scalar-relativistic LDA run on an isolated pair of neutral S and Zr atoms, lowest electronic state found, head-on collision, by centre-of-mass energy (remark: not checked against measurements) finished: minimum approach distance at an energy of 1000 eV = 0.531 Å, minimum approach distance at an energy of 3000 eV = 0.3597 Å
GGA-PBEsol run on wz-ZnO:Li,B with 16.7% Li and 16.7% B as percentages of all cation sites, stress-free, one quasi-random Zn32Li8B8O48 cell (remark: not checked against measurements) finished: a lattice parameter = 3.137 Å, cell parameter c = 5.030 Å
GGA-PBEsol run on Ge(100)-(2×1) with 0.5 ML OH and 0.5 ML H (one of each on every dimer, OH all on one side of the row), band of the rock of CH3 bonded to N (mixed with the antisymmetric deformation of CH3 bonded to N; the highest in wavenumber of 3 such; 3 modes per cell) at the reacting site after the step O-H* + Hf(NMe2)4 → O-Hf(NMe2)3* + HNMe2, 1.3 nm² cell (remark: not checked against measurements; the product may have lower forms; rough, from few k-points) finished: absolute IR intensity A per cell (E ∥ surface, both directions summed) = 150 km/mol
HSE run on monoclinic HfO₂, Re on the Hf site (Re_Hf), in its lowest form at each charge (remark: the supercell may bias an open shell's anisotropy; not checked against measurements) finished: ΔE^f (q = 0, hydrostatic, ΔV/V_0 = -1.5%) = -6 meV, ΔE^f (q = 0, hydrostatic, ΔV/V_0 = +1.5%) = 12 meV, strain-induced shift in formation energy under -2% in-plane biaxial strain on (001), charge state q = 0 = -156 meV, strain-induced shift in formation energy under +2% in-plane biaxial strain on (001), charge state q = 0 = 124 meV, formation energy relative to the unstrained crystal at -1% strain under [100] uniaxial stress, defect charge 0 = 5 meV, formation energy relative to the unstrained crystal at +1% strain under [100] uniaxial stress, defect charge 0 = -4 meV
r2SCAN + a Boltzmann size-effect model run on L12 TiRh₃, (111) top surface, current in that plane and perpendicular to [10-1], single crystal with fully diffuse surfaces (remark: not checked against measurements; its bulk resistivity comes from a calculation that missed its lab check) finished: resistivity of a 5 nm wide square wire at 295 K = 26.5 μΩ cm, resistivity of a 10 nm wide square wire at 295 K = 19.2 μΩ cm, resistivity of a 20 nm wide square wire at 295 K = 15.4 μΩ cm
rev-vdW-DF2 run on SiMeCl3 adsorbed on bare Ru(0001), coverage 0.99 per nm², reacted: split into SiCH3Cl2 (on Ru) and Cl (on Ru), 1 Si-Cl bond opened (remark: the same calculation in r2SCAN+rVV10 missed its lab check; other products may be lower) finished: ΔE_ads, reactive, from the gas phase (exothermic < 0) = -2.84 eV
r2SCAN+rVV10 run on freestanding ZrO₂ membrane with (110) faces and 7 cation layers, derived from the cubic Fm-3m polymorph, bare, held to its symmetry (remark: not checked against measurements; keeps its phase only while its symmetry is held; the k-mesh can miss a band edge) finished: E_vac − E_VBM averaged over both surfaces = 5.12 eV, electron affinity referenced to the mean vacuum level of the two surfaces = 1.75 eV, calculated energy gap (counting any surface states) = 3.4 eV
scalar-relativistic LDA run on isolated system of one neutral titanium atom and one neutral yttrium atom, lowest electronic state found, spin-unrestricted (remark: unlike r2SCAN's) finished: net number of unpaired electrons at 0.3 Å = 1, net number of unpaired electrons at 2 Å = 1, net number of unpaired electrons at 2.2 Å = 1
LAK on r2SCAN geometries run on low-density a-InGaZnO₄ model with ρ = 4.75 g·cm⁻³, O atom (bonded to 1 In and 2 Ga; 2.59 Å from the defect) at interstitial H (charge -1; as H on metal; nearest metals Ga at 1.7 Å, Zn at 1.8 Å, Ga at 3.1 Å, In at 3.4 Å and In at 3.5 Å) (remark: such values missed their lab check; a learned potential made the glass; usually not the lowest form at this charge) finished: C_Q(¹⁷O) = 3.97 MHz
r2SCAN-D4//ωB97X-D3(BJ) run on polar dissociation of an isolated ReOCl molecule to ReO⁺ and Cl⁻ by electron impact (remark: not checked against measurements; a ground state's spin is unsure) finished: thermodynamic threshold (T = 0 K) = 9.73 eV
r²SCAN run on Cl at the Σ7 (321)[-111] symmetric tilt grain boundary in bcc Mo, one solute atom per 0.93 nm² (remark: not checked against measurements) finished: surface binding energy of the solute relative to a substitutional site in bulk Mo, negative for binding, for the site inherited from the cleaved boundary = -6.14 eV
HSE run on hexagonal La₂O₃, complex formed by a La-site vacancy and Ge on the La site (V_La–Ge_La), in its lowest form at each charge (remark: not checked against measurements) finished: lowest principal value of the defect elastic dipole, q = -2, Fermi energy at the valence-band maximum (expansion positive) = -6.6 eV, P_2 (principal elastic dipole components ordered P_1 ≤ P_2 ≤ P_3, positive = expansive), q = -2, E_F = E_VBM = -2.1 eV, highest principal component of the elastic dipole tensor, P_max (charge state -2, Fermi level at the valence band maximum, positive for expansion of the host) = 4.1 eV
ωB97X-D3(BJ) run on gaseous Zr(SiCl3)Cl3 finished: dipole moment μ = 1.26 D
r2SCAN-D4//PBE0-D3(BJ) run on gas-phase reaction Zr(NHtBu)4 → Zr(NH2)(NHtBu)3 + Me2C=CH2 (remark: not checked against measurements) finished: ΔH_rxn at 298 K = 65.4 kJ mol⁻¹
ωB97M-V/SMD//B3LYP-D4 run on Si–N bond-breaking reaction between OH⁻ and a cluster mimicking silicon nitride (Si(NH₂)F₂-NH₂) under aqueous conditions, 3 further explicit waters, etchant at 1 mol/L, associative path (remark: this method missed its lab check) finished: electronic energy of the pre-reaction complex with respect to the separated reactants = -27.5 kJ mol⁻¹, electronic energy of the first saddle point (Si–O bond making with H transfer) relative to the separated-reactant asymptote = -17.3 kJ mol⁻¹, electronic energy of INT1 (adduct) relative to the isolated reactants = -122.2 kJ mol⁻¹, electronic energy of TS2 (H transfer) relative to the separated reactants = -89.4 kJ mol⁻¹, E_el(INT2, adduct) − E_el(separated reactants) = -100.0 kJ mol⁻¹, relative electronic energy of TS3 (Si–N scission with H transfer, separated reactants = 0) = -78.1 kJ mol⁻¹
harmonic transition-state theory on r2SCAN+rVV10//rev-vdW-DF2 run on cyclo[C(CH₂CH₃)(SiCl₂)CHCHCHCH]* → cyclo[C(CH₂CH₃)(SiCl)CHCHCHCH]* + Cl* on Ni-terminated δ-Ni₂Si(100) (axes b < a < c) (remark: the same calculation in rev-vdW-DF2 missed its lab check on barriers) finished: log10 k_fwd (s⁻¹) at 200 °C = 9.2, log10 k_fwd (s⁻¹) at 300 °C = 9.8, log10 k_fwd (s⁻¹) at 400 °C = 10.3, base-10 logarithm of the per-site reverse rate constant in s⁻¹ at 300 °C and unit coverages = 9.1